DFT results

bare InAs(110), reaction Ti(NMe2)4 → Ti(NMe2)3* + NMe2* (dissociative adsorption), 1.57 nm² cell / r2SCAN+rVV10 / product-state bond length of the newly formed Ti–As bond: 2.63 Å / product-state bond length of the newly formed N–In bond: 2.11 Å